Simulation summary

- orthorhombic Ga3Pd4La2Si (C222, No. 21), Cd(Ga) defect (4-fold site), substituted fraction x = 1/9: DFT-PBEsol electronic density of states near the Fermi level (within about 0.4 eV) 0.579 states/eV per atom
- YRhF6 (R-3), neutral F vacancy, 32-atom cell: DFT (r2SCAN) mean radial shift ⟨Δr⟩ of the defect's first neighbours (negative if inward) 0.075 Å, maximum host-atom displacement Δr_max 0.388 Å
- RuMgO4, (001)-oriented slab, t_film ≈ 8 Å, surface ∥ parent {101}_tet: hybrid DFT (HSE06) IP 6.39 eV
- cubic WU3N8 (Pm-3m, No. 221): DFT (r2SCAN) theoretical density 12.12 g/cm3, average nearest-neighbour interatomic distance 2.202 Å, lattice parameter along the a axis 5.172 Å, average distance d_avg from U to the 8 nearest atoms 2.259 Å, average distance d_avg from W to the 8 nearest atoms 2.182 Å
- cubic NiIrScMg (F-43m, No. 216), (110) slab, film thickness 11.0 Å: PET-OMat-S (machine-learned potential) surface energy γ 1.47 J/m^2
- tetragonal Al2GaIn2N5 (I-4m2, No. 119), neutral Al(Ga) defect, 50-site supercell: hybrid DFT (HSE06) calculated largest eigenvalue gap in the neighborhood of the Fermi level 2.085 eV, calculated occupied-unoccupied gap 2.085 eV
- rhombohedral Nb3TiC3 (R3m, No. 160), neutral N(i) defect, 28-site supercell: DFT (r2SCAN) maximum host-atom displacement Δr_max 0.138 Å
- Ta2Ru (P-3m1), Hf substituting for Ta (next to 5 Ru and 3 Ta), 1 in 24: mBEEF (remark: doubtful: it includes the strain energy of another functional's geometry) ΔE_sub -0.28 eV
- rhombohedral AuRbCsCl (R3m, No. 160), (11-20) slab, film thickness 7.2 Å: DFT (r2SCAN) surface energy γ 0.22 J/m^2
- orthorhombic Ga5InP3As3 (Pmm2, No. 25), Si(As) defect (site 1 of 2), substituted fraction x = 1/6: DFT (r2SCAN) lattice parameter along the a axis 3.972 Å, b-axis lattice constant 11.97 Å, lattice parameter c 5.623 Å, mean distance between the dopant and its 4 nearest neighbours 2.390 Å, change in cell volume per atom -0.262 %
- trigonal Mo2Ta2S3Se5 (P3m1, No. 156), neutral V(Se) defect (site 1 of 5), 48-atom supercell, referenced to the pure elements: hybrid DFT (HSE06) (remark: doubtful: it includes the strain energy of another functional's geometry) energy of formation 3.27 eV
- Rb2Cd2OSe2 (C2/m): DFT-PBEsol polycrystalline transverse sound velocity 1.649 km s⁻¹, Debye characteristic temperature from elastic data 183.4 K